Calculated properties

Formula  Case  Functional  Remark  Result
amorphous indium gallium zinc oxide with an atomic ratio of In:Ga:Zn = 2:3:1  O atom (bonded to 3 In and 1 Ga; 3.65 Å from the defect) at interstitial H (charge -1; as a hydroxyl; nearest metals Ga at 2.3 Å, Ga at 2.3 Å, Ga at 2.7 Å, In at 2.8 Å and In at 2.9 Å)  HSE06 on r²SCAN geometries  such values missed their lab check; a learned potential made the glass; metals trap two of the electrons, and in HSE06 such forms are almost never as stable as charge +1  ¹⁷O quadrupolar coupling constant C_Q 2.48 MHz
amorphous indium gallium zinc oxide with an atomic ratio of In:Ga:Zn = 1:1:4  O atom (bonded to 4 Zn; 3.89 Å from the defect) at interstitial H (charge -1; as H on metal; nearest metals Zn at 1.8 Å, Ga at 1.8 Å, Zn at 2.2 Å, Zn at 2.5 Å and Zn at 2.7 Å)  HSE06 on r²SCAN geometries  such values missed their lab check; a learned potential made the glass; usually not the lowest form at this charge  ¹⁷O quadrupolar coupling constant C_Q 2.64 MHz
amorphous indium-gallium oxide (3:1 In:Ga)  O atom (of a hydroxyl; neighbours In at 2.21 Å (which has 5 O), In at 2.24 Å (6 O), In at 2.25 Å (6 O); H at 0.970 Å; 0.97 Å from the defect) at an O vacancy holding two H (charge +2; as one H on metal and a hydroxyl; the missing O was bonded to 3 In and 1 Ga; nearest metals In at 2.1 Å, Ga at 2.2 Å, In at 2.2 Å, In at 2.5 Å and In at 3.4 Å)  DFT (r2SCAN)  such values missed their lab check; a learned potential made the glass  ¹⁷O quadrupolar coupling constant C_Q -6.28 MHz; asymmetry parameter of the nuclear quadrupole interaction 0.41
amorphous indium gallium zinc oxide with an atomic ratio of In:Ga:Zn = 2:1:3  O atom (bonded to 3 In and 2 Zn; to 3 In and 1 Zn without the defect; 3.14 Å from the defect) at an O vacancy (charge +2; the missing O was bonded to 2 In and 2 Zn; nearest metals Zn at 1.8 Å, In at 2.6 Å, Zn at 2.6 Å, In at 2.7 Å and In at 3.4 Å)  DFT (r2SCAN)  such values missed their lab check; a learned potential made the glass; includes a lasting rearrangement of the glass  ¹⁷O quadrupolar coupling constant C_Q -1.73 MHz; asymmetry parameter of the nuclear quadrupole interaction 0.49